Calculated properties

cobalt triphosphide (CoP$_3$) (Im$\bar{3}$)
functional: DFT-PBE
crystallographic density D$_x$: 4.38 g/cm³
decomposition energy ΔE$_d$ (compound minus competing phases): -110 meV per atom
cohesive energy (E$_{coh}$): 4.40 eV/atom
N(E$_F$): 0.03 per eV per atom
experiment: density 4.41 g/cm³ (skutterudite, 298 K, X-ray density)

Mn3Cl2 (P-3m1)
functional: DFT (r2SCAN)
crystallographic density D$_x$: 3.86 g/cm³
decomposition energy ΔE$_d$ (compound minus competing phases): 269 meV per atom
cohesive energy (E$_{coh}$): 3.16 eV/atom
N(E$_F$): 0.28 per eV per atom

La$_2$Rh$_3$PtSi$_4$ (Ibam)
functional: DFT (r2SCAN)
crystallographic density D$_x$: 8.41 g/cm³
decomposition energy ΔE$_d$ (compound minus competing phases): 35 meV per atom
cohesive energy (E$_{coh}$): 5.97 eV/atom
N(E$_F$): 0.55 per eV per atom

La$_2$Zn$_6$Ge$_3$ (P$\bar{6}$2m)
functional: DFT-PBE
crystallographic density D$_x$: 6.83 g/cm³
decomposition energy ΔE$_d$ (compound minus competing phases): -26 meV per atom
cohesive energy (E$_{coh}$): 2.85 eV/atom
N(E$_F$): 0.12 per eV per atom

Cs$_2$Cu$_2$HfTe$_4$ (C222)
functional: r²SCAN+rVV10
crystallographic density D$_x$: 6.07 g/cm³
decomposition energy ΔE$_d$ (compound minus competing phases): -15 meV per atom
cohesive energy (E$_{coh}$): 3.83 eV/atom

ThUS$_3$ (Pnma)
functional: DFT-PBE
crystallographic density D$_x$: 8.36 g/cm³
decomposition energy ΔE$_d$ (compound minus competing phases): 51 meV per atom
cohesive energy (E$_{coh}$): 6.06 eV/atom
N(E$_F$): 1.03 per eV per atom

BaGdMo2O6 (P-1)
functional: r²SCAN+U
crystallographic density D$_x$: 7.31 g/cm³
decomposition energy ΔE$_d$ (compound minus competing phases): 56 meV per atom

cesium hexachlorotantalate(V) (CsTaCl$_6$) (R$\bar{3}$)
functional: rev-vdW-DF2
crystallographic density D$_x$: 3.82 g/cm³
decomposition energy ΔE$_d$ (compound minus competing phases): 7 meV per atom

HgPt(CN)2 (Pmn21)
functional: r²SCAN+rVV10
crystallographic density D$_x$: 7.68 g/cm³
decomposition energy ΔE$_d$ (compound minus competing phases): 448 meV per atom
cohesive energy (E$_{coh}$): 4.91 eV/atom

Mn$_2$SeS (Pmmn)
functional: r²SCAN+rVV10
crystallographic density D$_x$: 5.07 g/cm³
decomposition energy ΔE$_d$ (compound minus competing phases): 6 meV per atom
cohesive energy (E$_{coh}$): 4.19 eV/atom

K$_4$PdSn$_4$ (P4$_2$/n)
functional: DFT-PBE
crystallographic density D$_x$: 3.61 g/cm³
decomposition energy ΔE$_d$ (compound minus competing phases): 9 meV per atom
cohesive energy (E$_{coh}$): 2.53 eV/atom

Li2CrMoS4 (P2/c)
functional: DFT (r2SCAN)
crystallographic density D$_x$: 3.77 g/cm³
decomposition energy ΔE$_d$ (compound minus competing phases): 50 meV per atom
cohesive energy (E$_{coh}$): 4.18 eV/atom

CrFeAs (P$\bar{6}$2m)
functional: DFT-PBE
crystallographic density D$_x$: 7.82 g/cm³
decomposition energy ΔE$_d$ (compound minus competing phases): 38 meV per atom
cohesive energy (E$_{coh}$): 4.12 eV/atom
N(E$_F$): 0.80 per eV per atom

CsNa$_5$As$_2$ (P3m1)
functional: r²SCAN+rVV10
crystallographic density D$_x$: 2.76 g/cm³
decomposition energy ΔE$_d$ (compound minus competing phases): 36 meV per atom
cohesive energy (E$_{coh}$): 2.07 eV/atom

Y2GaAs (Pmmn)
functional: DFT (r2SCAN)
crystallographic density D$_x$: 5.48 g/cm³
decomposition energy ΔE$_d$ (compound minus competing phases): 7 meV per atom
cohesive energy (E$_{coh}$): 4.77 eV/atom
N(E$_F$): 0.31 per eV per atom

lanthanum(III) oxide (La$_2$O$_3$) (Pnma)
functional: DFT-PBEsol
crystallographic density D$_x$: 7.02 g/cm³
experiment: La2O3 (P-3m1): density 6.58 g/cm³

LiF·2H$_2$O (P4$_1$2$_1$2)
functional: r²SCAN+rVV10
crystallographic density D$_x$: 1.50 g/cm³
decomposition energy ΔE$_d$ (compound minus competing phases): 39 meV per atom
cohesive energy (E$_{coh}$): 3.76 eV/atom

bismuth oxytelluride (Bi$_2$O$_2$Te) (P$\bar{3}$m1)
functional: r²SCAN+D4
crystallographic density D$_x$: 9.18 g/cm³
decomposition energy ΔE$_d$ (compound minus competing phases): 114 meV per atom

SrAu$_2$O$_2$ (I4$_1$/amd)
functional: DFT (r2SCAN)
crystallographic density D$_x$: 9.73 g/cm³
decomposition energy ΔE$_d$ (compound minus competing phases): 158 meV per atom
cohesive energy (E$_{coh}$): 4.10 eV/atom

MnPtF$_6$ (R$\bar{3}$)
functional: DFT (r2SCAN)
crystallographic density D$_x$: 5.70 g/cm³
decomposition energy ΔE$_d$ (compound minus competing phases): -10 meV per atom
cohesive energy (E$_{coh}$): 3.88 eV/atom
experiment: density 5.64 g/cm³ (LiSbF6 type, powder)

Y$_3$Cu$_4$Si$_4$ (Immm)
functional: DFT (r2SCAN)
crystallographic density D$_x$: 5.71 g/cm³
decomposition energy ΔE$_d$ (compound minus competing phases): 13 meV per atom
cohesive energy (E$_{coh}$): 4.91 eV/atom
N(E$_F$): 0.20 per eV per atom

K$_2$Ca(OH)$_2$Se·6H$_2$O (P4mm)
functional: r²SCAN+rVV10
crystallographic density D$_x$: 2.28 g/cm³
decomposition energy ΔE$_d$ (compound minus competing phases): 31 meV per atom
cohesive energy (E$_{coh}$): 3.66 eV/atom

LiLa$_2$MoO$_6$ (P2$_1$/c)
functional: r²SCAN+U
crystallographic density D$_x$: 6.27 g/cm³
decomposition energy ΔE$_d$ (compound minus competing phases): -1 meV per atom

OsGaGe (P4/nmm)
functional: DFT (r2SCAN)
crystallographic density D$_x$: 11.31 g/cm³
cohesive energy (E$_{coh}$): 4.99 eV/atom
N(E$_F$): 0.31 per eV per atom